CsLiAs [C2/m, #12]; r2SCAN+rVV10 shifted to the HSE06 gap; computed onset above band gap 0.56 eV; onset of direct absorption at 10 per μm 2.03 eV; direct absorption at 589 nm 12 per μm; efficiency of an ideal solar cell 0.5 μm thick by direct absorption 16.6 %
Cs3KCd2Pb2 [Pm]; r2SCAN shifted to the HSE06 gap; computed onset above band gap 0.10 eV; onset of direct absorption at 10 per μm 1.41 eV; direct absorption at 589 nm 60 per μm; efficiency of an ideal solar cell 0.5 μm thick by direct absorption 16.6 %
SrSc2Te4 [Cmcm, #63]; r2SCAN+rVV10 shifted to the HSE06 gap; computed onset above band gap 0.70 eV; onset of direct absorption at 10 per μm 2.22 eV; direct absorption at 589 nm 6.3 per μm; efficiency of an ideal solar cell 0.5 μm thick by direct absorption 12.6 %
Ba3AlN3 [P6_3/m, #176]; r2SCAN shifted to the HSE06 gap; computed onset above band gap 0.49 eV; onset of direct absorption at 10 per μm 2.09 eV; direct absorption at 589 nm 10 per μm; efficiency of an ideal solar cell 0.5 μm thick by direct absorption 19.3 %
RaHg2F8 [I422, #97]; r2SCAN shifted to the HSE06 gap; computed onset above band gap 0.03 eV; onset of direct absorption at 10 per μm 2.39 eV; direct absorption at 589 nm 0.00 per μm; efficiency of an ideal solar cell 0.5 μm thick by direct absorption 3.0 %
Ba2CuMn(P2O7)2 [P1]; r2SCAN+U shifted to the HSE06 gap; computed onset above band gap 0.02 eV; onset of direct absorption at 10 per μm 4.03 eV; direct absorption at 589 nm 0.00 per μm; efficiency of an ideal solar cell 0.5 μm thick by direct absorption 1.6 %
RbBrCl [I4/mmm, #139]; r2SCAN+rVV10 shifted to the HSE06 gap; computed onset above band gap 0.01 eV; onset of direct absorption at 10 per μm 3.34 eV; direct absorption at 589 nm 0.00 per μm; efficiency of an ideal solar cell 0.5 μm thick by direct absorption 2.1 %
BaSn3Te4 [Cmmm, #65]; r2SCAN+rVV10 shifted to the HSE06 gap; computed onset above band gap 0.21 eV; onset of direct absorption at 10 per μm 1.29 eV; direct absorption at 589 nm 67 per μm; efficiency of an ideal solar cell 0.5 μm thick by direct absorption 17.5 %